Simulation summary

| crystal | space group | theory | volume [Å³ per atom] |
|---|---|---|---|
| LaMg2As2 | #164 | r²SCAN | 24.1 |
| La4Ga3 | #166 | r²SCAN | 29.6 |
| CeCoPa2O8 | #10 | r2SCAN+U | 12.7 |
| KLi2AsBr6 | #148 | r2SCAN+rVV10 | 29.8 |
| Mn2FeZnC | #123 | r²SCAN | 11.9 |
| LaIrSi2 | #63 | r²SCAN | 19.5 |
| Na3Ce2MgS6 | #12 | r²SCAN | 22.8 |
| C20H11Cl2F3N4 | P-1 | r2SCAN+rVV10 | 11.6 |